Computed values

With r2SCAN, we obtain for an interstitial hydrogen atom paired with an interstitial carbon atom (H_i–C_i) in silicon (Si) (N↑ − N↓ equivalent to 1 μB at q = 0 and 0 μB at q = -1) (remark: one charge would lose its carrier to a band; such energies were too low in their lab check) a vertical absorption energy for exciting an electron from the defect at charge -1 to the conduction band of 0.14 eV and an Eem for hole capture at q = -1 (vertical, if radiative) of 0.64 eV.
Calculations on a C atom (in C8H20HfN2; bonded to 3 H and C; one of 4 alike) of the adsorbed product of the step O-H* + O-Hf(NEt2)3* → (O)2Hf(NEt2)2* + HNEt2 (earlier: Hf(NEt2)4 binds at O-H and loses NEt2 as HNEt2) on monoclinic HfO2(-111) hydroxylated to 2.3 bridged and 2.3 terminal OH groups/nm² (adsorption density 0.76 nm⁻²) with r2SCAN ΔSCF on r2SCAN+rVV10 geometries (remark: not checked against measurements; the product may have lower forms) yield a core-level C 1s binding-energy shift (relative to C bonded to 3 H and C in gaseous Hf(NEt2)4) of -0.17 eV, an initial-state part of the C 1s shift (relative to C bonded to 3 H and C in gaseous Hf(NEt2)4) of 0.43 eV and a final-state (screening) part of the C 1s shift (relative to C bonded to 3 H and C in gaseous Hf(NEt2)4) of -0.60 eV.
With ωB97M-V//ωB97X-D3(BJ), we obtain for the gas-phase dissociation Co(CO)(NO)(CNMe)⁺ → Co(NO)(CNMe)⁺ + CO (CNMe: methyl isocyanide) (remark: not checked against measurements; far from the other functionals; spin-contaminated; a ground state's spin is unsure) an energy change on dissociation at 0 K of 0.92 eV.
With B2GP-PLYP-D3(BJ)//ωB97X-D3(BJ), we obtain for the gas-phase dissociative electron attachment e⁻ + HfCl3(acac) → HfCl3 + acac⁻ (acac: acetylacetonato) (remark: not checked against measurements) a thermodynamic energy threshold E_thr at 0 K of 2.99 eV.